| formula | case | method | remark | result |
|---|---|---|---|---|
| gaseous GaF2Cl | - | PBE0-D3(BJ) | - | total dipole moment 1.07 D; HOMO energy, E_HOMO -10.13 eV; computed frontier orbital energy gap 7.81 eV; zero point energy 14.4 kJ mol⁻¹; standard absolute molar entropy, 298 K 312 J/(mol K); harmonic frequency of the strongest IR band 742 cm^-1 |
| C5H4C2H5 adsorbate layer on the rhodium (111) surface | simulation cell of 1.01 nm² in the surface plane | rev-vdW-DF2 | a forced packing, past saturation | electron work function at a surface coverage of 4.0 nm⁻² 3.21 eV; q_Bader per adsorbate (average, 4.0 nm⁻²) -0.32 e |
| F-43m SiGe host with phosphorus incorporated at 3.12% of the germanium lattice positions (7.3×10²⁰ cm⁻³) | ordered alloy, neutral dopants in a periodic supercell, undoped r2SCAN lattice parameters, without SOC | TASK on r²SCAN geometries | not checked against measurements | number of conduction electrons per impurity atom 1 |
| the reaction CH3NCH2O* → CH3NCH2* + O* on Cu(111) | - | harmonic transition-state theory on rev-vdW-DF2 | this method missed its lab check on barriers | log10 k_fwd (s⁻¹) at 200 °C 7.2; log10 k_fwd (s⁻¹) at 300 °C 8.3; log10 k_fwd (s⁻¹) at 400 °C 9.1; log10 of the reverse rate constant in s⁻¹ at 300 °C, per site at unit coverages 8.7 |